Calculated properties

crystal & case & theory & remark & ΔE of reaction with adsorbates at infinite separation [eV] \\
\hline
conversion of adsorbed Ir(cod) and adsorbed O into adsorbed Ir(cyclo[CCH$_2$CH$_2$CHCHCH$_2$CH$_2$CH]) and adsorbed OH on iridium(100) & cod: 1,5-cyclooctadiene & RPBE//rev-vdW-DF2 & this method puts whole depositions too far uphill & 0.26 \\